Calculated properties

hafnium dioxide in P2$_{1}$/c, no. 14, baddeleyite structure, a < b < c, β = 100°, (110)[00$\bar{1}$] shear, all other stress components relaxed by DFT-r2SCAN → length of the most stretched Hf–O bond at 11.3% shear strain 2.488 Å, length of the most stretched Hf–O bond at 12.2% shear strain 2.570 Å